Computed values

## IrRhW₂ (No. 51), 2 + 2 superlattice
PET-OMat-S (machine-learned potential) results
formation energy: -0.24 eV per atom

## niobium diboride (No. 166)
r2SCAN meta-GGA results
volume: 9.9 Å³ per atom

## CoFeNiPt (No. 25), 1 + 1 superlattice
EAM (force field) results
shear modulus (Hill average): 51.82 GPa
Young's modulus (Hill average): 142.2 GPa
highest zone-centre vibration of the computed cell: 277.6 cm⁻¹
Poisson's ratio (Hill average): 0.372
longitudinal speed of sound in a polycrystal: 4.417 km/s
transverse speed of sound in a polycrystal: 1.993 km/s

## MgNiPdSi₂Sr (No. 10), 1 + 1 superlattice
SevenNet-0 (machine-learned potential) results
formation energy: -0.57 eV per atom

## Cu3AsSe4 (P-43m)
DFT (PBEsol) results
density of states within about 0.4 eV of the Fermi level: 0.463 states/eV per atom

## CoGe₂Ni₃ (No. 99)
PBEsol+DMFT results
theoretical band gap: 0.00 eV

## CdN₄NiSn₂ (No. 17), 2 + 2 superlattice
DFT (PBEsol) results
net magnetic moment: 0.24 μB per atom

## chromium thiochloride, two-dimensional crystal, two layers, parallel, Cl over Cl
HSE06 hybrid DFT results
net magnetic moment: 1.00 μB per atom

## AlCd₂Mg (No. 63)
DFT (PBEsol) results
volume: 20.0 Å³ per atom

## ZrNi2Ge2 (I4/mmm)
DFT (PBEsol) results
density of states within about 0.4 eV of the Fermi level: 0.650 states/eV per atom

## BaSi₂SrZn₂ (No. 99)
PET-OMAD-S (machine-learned potential) results
elastic constant C44: 26.54 GPa
highest zone-centre vibration of the computed cell: 254.2 cm⁻¹
Poisson's ratio (Hill average): 0.241
longitudinal speed of sound in a polycrystal: 3.957 km/s
transverse speed of sound in a polycrystal: 2.312 km/s
elastic Debye temperature: 266.6 K

## Pb₃SSeSnTe₂ (No. 8), 1 + 1 superlattice
r2SCAN meta-GGA results
onset of strong absorption (10 per μm): 1.331 eV
reflectance at 589 nm: 55.34 %
refractive index at 589 nm: 5.847
extinction coefficient at 589 nm: 2.341
refractive index at 193 nm: 1.015
extinction coefficient at 193 nm: 1.645

## MgPb₂S₂Se₂Sn (No. 8), 1 + 1 superlattice
SCAN+rVV10 results
theoretical band gap: 0.58 eV

## GePtTe (No. 198)
HSE06 hybrid DFT results
formation energy: -0.58 eV per atom

## CCuInTbY (No. 25), 2 + 2 superlattice
r2SCAN meta-GGA results
net magnetic moment: 1.23 μB per atom

## zinc-blende GeSi
DFT (PBEsol) results
Vickers hardness (empirical estimate): 8.686 GPa
longitudinal speed of sound in a polycrystal: 6.337 km/s
transverse speed of sound in a polycrystal: 3.822 km/s
elastic Debye temperature: 454.3 K